N12 gives the (10-10) surface of Y2Ni3Cu (P63/mmc) (slab thickness = 4.4 Å) (remark: doubtful: it includes the strain energy of another functional's geometry) a surface energy of 1.4 J/m2. DFT (PBEsol) gives a neutral Ge vacancy in Ti3Pt3GeSi2 (Imm2) (36-atom cell) (remark: doubtful: the moment doesn't fit the electron count, so bands are partly filled on this k-mesh) a theoretical gap between filled and empty levels of 0.000 eV. HISS+SOC predicts that a neutral native Pb interstitial (Pb_{i}) in SrCaPb2Te4 (P2/m) (periodic cell with 32 atoms) has a theoretical widest gap near the Fermi level of 0.708 eV and a theoretical gap between filled and empty levels of 0.708 eV. hybrid DFT (HSE06) predicts that Bi substituting for Ge (next to 5 Ge, 2 Nb and 3 Ta) in TaNb2Ge6 (C222) (4.17% Bi) has a density of states within about 0.4 eV of the Fermi level of 0.283 states/eV per atom. PET-OMat-S (machine-learned potential) predicts that the (100) surface of YMn2PN (Cmcm) (5.4 Å film) has a surface energy of 1.8 J/m2. optB86b-vdW predicts that Au replacing Co (Au_{Co}) (next to 6 Co and 6 Ru) in Ru2IrCo2 (R3m) (25% Au doping) has a density of states within about 0.4 eV of the Fermi level of 1.287 states/eV per atom, a spin polarisation near the Fermi level of -6.04 % and a largest spin moment on one atom of 1.144 μB. r²SCAN+SOC gives a neutral missing Cu atom (V_{Cu}) in Nb5Pt4Cu (P4/mmm) (periodic cell with 40 atoms) (remark: doubtful) a density of states within about 0.4 eV of the Fermi level of 0.742 states/eV per atom. r²SCAN+rVV10 predicts that the (110) surface of Heusler MnFe2Al (Fm-3m) (7.9 Å film) (remark: not the ground state) has a theoretical band gap of 0.0 eV. hybrid DFT (HSE06) gives CuIr3In8 (Pm-3m) a theoretical band gap of 0.0 eV. MACE-MPA-0 (machine-learned potential) gives the (100) surface of HfRhNiZn (I-4m2) (6.0 Å film) a surface energy of 1.6 J/m2. DFT (r2SCAN) gives Sr2Au4ZnGe3 (P-4m2) a density of states within about 0.4 eV of the Fermi level of 0.385 states/eV per atom. hybrid DFT (HSE06) gives Sn replacing Hg (Sn_{Hg}) in cinnabar-type HgSe (P3221) (1 out of 12) a theoretical widest gap near the Fermi level of 0.720 eV and a theoretical gap between filled and empty levels of 0.720 eV. In experiments on undoped HgSe (F-43m), the band gap is 0.0 eV (zero-gap material).